Y2IrNi [P21/m], (100) surface, 15.6 Å film | HSE12+SOC (remark: doubtful: it includes the strain energy of another functional's geometry) | specific surface energy 0.96 J m-2
Cs2MoOBr5 [#107], (100) facet, d_slab = 3.7 Å | DFT-LDA (remark: doubtful: it includes the strain energy of another functional's geometry) | specific surface energy 0.17 J m-2
CdHgS2 [#156], (11-20) facet, d_slab = 8.3 Å | HSE12s (remark: doubtful: it includes the strain energy of another functional's geometry) | specific surface energy 0.29 J m-2
Ta2NbWC4 [#99], (110) facet, d_slab = 4.4 Å | r2SCAN+SOC (remark: doubtful: it includes the strain energy of another functional's geometry) | specific surface energy 1.59 J m-2
UAsS [I4/mmm], (100) surface, 7.6 Å film | DFT-LDA | specific surface energy 1.20 J m-2
TiAgAl2 [#119], (100) facet, d_slab = 5.8 Å | HSE12 (remark: doubtful: it includes the strain energy of another functional's geometry) | specific surface energy 1.68 J m-2
Cs2Pt2NiSe4 [#69], (110) facet, d_slab = 5.7 Å | DFT (PBEsol) | specific surface energy 0.74 J m-2
YCu2Ga2 [#129], (100) facet, d_slab = 8.1 Å | DFT (PBEsol) | specific surface energy 1.45 J m-2